{"formula": "ruthenium (0001) with 100% of its fcc hollows filled by adsorbed H", "case": "reaction Hf(MeCp)2Me(OMe) → Hf(MeCp)2(OMe)* + Me* (Hf(MeCp)2Me(OMe) = methoxo(methyl)bis(methylcyclopentadienyl)hafnium), simulation cell cross-section 1.01 nm²", "xc": "rev-vdW-DF2//r2SCAN+rVV10", "remark": "r2SCAN+rVV10 missed its lab check on barriers; crowded by its periodic images; from a constrained structure, not a true saddle", "activation energy Ea referenced to the adsorbed state [eV]": 0.91}